Simulation summary

DFT-r2SCAN run on SrBaO4 (Pmmn, #59), 2 + 2 superlattice finished: Ba–neighbour distance averaged over the 8 closest atoms = 2.704 Å
DFT-r2SCAN run on BaSrCu3O5 (Amm2) finished: Ba–neighbour distance averaged over the 8 closest atoms = 2.725 Å
DFT-PBEsol run on Sr3BaO8 (Imm2, #44) finished: Ba–neighbour distance averaged over the 8 closest atoms = 2.629 Å
DFT-r2SCAN run on BaLaF5 (C2/c) finished: Ba–neighbour distance averaged over the 8 closest atoms = 2.730 Å